- K2LaAtO6 in Fm-3m, No. 225: r2SCAN average K Bader charge 0.86 e, average La Bader charge 2.20 e, average At Bader charge 3.35 e, average O Bader charge -1.21 e
- Rb2MgTlSb2 in Ibam, No. 72: r2SCAN+rVV10 mean Rb Bader volume 31.9 Å^3, mean Mg Bader volume 8.4 Å^3, mean Tl Bader volume 30.3 Å^3, mean Sb Bader volume 55.7 Å^3